At the r2SCAN on HSE06 geometries level, a Ga–Y defect pair (Ga_Hf–Y_Zr) in Hf1 O4 Zr1 (space group Pc) (polar orthorhombic phase, Hf and Zr in alternate (001) planes, charge -1, spin 1/2, about C1 symmetry, nucleus: O with 2 Hf at 2.03 to 2.23 Å and 1 Zr at 2.18 Å, 2.51 Å from the atom with the most spin) (remark: this charge is never the stable one; the sign means little, as η is near 1) shows an e²qQ/h for ¹⁷O of 1.90 MHz.